DFT results

Calculations on the band of the C-H stretch of CH bonded to two C and Ru (4 modes per cell) at the reacting site after the step O-H* + Ru(EtCp)2 → O-Ru(EtCp)* + EtCpH on hydroxylated α-Al<sub>2</sub>O<sub>3</sub>(0001) surface with 15.3 bridging OH groups per nm² (simulation cell of 1.4 nm²) with DFT (PBEsol) (remark: not checked against measurements; the product may have lower forms) yield an infrared band strength per cell for out-of-plane polarisation of 3.2 km/mol.